Calculated properties

We ran LAK with a full core hole on r²SCAN geometries on an O atom (of a hydroxyl; neighbours Ga at 1.91 Å (which has 4 O), Zn at 2.01 Å (4 O), In at 2.41 Å (6 O); H at 0.996 Å; 1.0 Å from the defect) at interstitial H (charge +1; as a hydroxyl; nearest metals Zn at 2.4 Å, Ga at 2.5 Å, Ga at 2.5 Å, In at 2.6 Å and In at 3.0 Å) in amorphous InGaZnO4 with a low mass density of 5.53 g cm⁻³ (1 eV broadening, energies calibrated against the measured ZnO peak) (remark: such values missed their lab check; a learned potential made the glass) and found that its photon energy at which the O K-edge absorption cross section first reaches 0.25 Mb is 534.09 eV, its normalized first moment of the O K-edge XAS spectrum over 528–548 eV is 539.77 eV, its X-ray absorption peak energy Ep (O K edge, 1st of 3 peaks) is 535.5 eV, its O K-edge photoabsorption peak location (no. 2 of 3) is 538.4 eV and its energy of the 3rd of 3 peaks in the O K-edge XAS spectrum is 541.0 eV.